[r2SCAN] Ca2La2MgTi3O12 (P21/c): avg. Bader vol. (Ca) = 11.5 Å3, avg. Bader vol. (La) = 17.4 Å3, avg. Bader vol. (Mg) = 4.2 Å3, avg. Bader vol. (Ti) = 6.8 Å3, avg. Bader vol. (O) = 12.6 Å3
[r2SCAN] tetragonal AgGa5Se4S4 (P-42m, no. 111): single-crystal elastic constant C11 = 68.0 GPa, single-crystal elastic constant C12 = 43.2 GPa, single-crystal elastic constant C13 = 27.4 GPa, single-crystal elastic constant C33 = 52.0 GPa, single-crystal elastic constant C44 = 18.7 GPa, single-crystal elastic constant C66 = 43.4 GPa
[r2SCAN+U] brownmillerite-type Ca2MnAlO5: single-crystal elastic constant C44 = 72.8 GPa, single-crystal elastic constant C55 = 66.5 GPa, single-crystal elastic constant C66 = 78.4 GPa
[r2SCAN+rVV10] orthorhombic potassium gadolinium gold selenide (KGdAuSe3) (Cmcm, no. 63): Gd 5d contribution to N(EF) in states per eV per Gd atom = 0.16, Gd 4f contribution to N(EF) in states per eV per Gd atom = 0.054, Au 5d contribution to N(EF) in states per eV per Au atom = 0.63, Se 4p contribution to N(EF) in states per eV per Se atom = 0.88